crystal & symmetry & case & functional & remark & result & measured \\
\hline
GaIn3Sb2P2 & Cmm2 & - & r²SCAN & without LO-TO splitting & highest optical phonon frequency at Γ 298 1/cm & - \\
Cu2O & Pn-3m & +1% uniaxial strain along [110] & LDA & - & effective mass of electrons 0.96 m0 & unstrained Cu2O (Pn-3m): electron mass 0.96 m_e \\
Mo4S2Se3Te3 & P3m1 & - & rVV10 & - & bulk modulus K 47 GPa & - \\
SnGeO4 & Cmmm & +5.4% shear strain between [001] and [010] & GGA-PBEsol & - & softest optical mode frequency at q = 0 (negative if unstable) 115.0 1/cm & - \\
HgCdCl4 & C2/m & - & PET-OMAD-S+D3(BJ) (machine-learned potential) & - & shear modulus (VRH average) 10.15 GPa; E_Hill 26.81 GPa & - \\
Al2GaInO6 & R3 & - & GGA-PBEsol & - & length of lattice vector a 5.021 Å; lattice constant c 13.34 Å; ρ_calc 5.720 g/cm^3; mean nearest-neighbor separation 1.911 Å & - \\
SnO2 & P42/nmc & - & SevenNet-0 (machine-learned potential) & - & formation energy -1.5 eV atom⁻¹ & SnO2 (rutile, P42/mnm): formation enthalpy -138.8 kcal/mol \\
HfSnS2Se2 & Pm & +2% uniaxial strain along [001] & PBE+D3(BJ) & - & calculated E_g 0.0 eV & - \\